Simulation summary

vdW-DF-C09 predicts that Ta substituting for V in ZrNbV4 [F-43m] (1 in 16) (remark: doubtful: it includes the strain energy of another functional's geometry) has a substitution energy of 0.17 eV. r²SCAN predicts that SrHg₂In₂ [I4/mmm] has a lattice constant a of 4.593 Å, a lattice constant c of 12.94 Å, a density of 8.744 g/cm³, a mean distance to the nearest neighbour of 3.001 Å and a shortest distance between two atoms of 2.793 Å. HSE predicts that ZrCo₂Ni₄ [I4/mmm] has a density of states within about 0.2 eV of the Fermi level of 0.469 states/eV per atom, a spin polarisation near the Fermi level of -30.03 % and a largest spin moment on one atom of 2.122 μB. rVV10 gives ordered CoTeCl₀.₅Br₀.₅ [Pmm2] (remark: doubtful) a density of states within about 0.2 eV of the Fermi level of 0.511 states/eV per atom and a spin polarisation near the Fermi level of -7.61 %.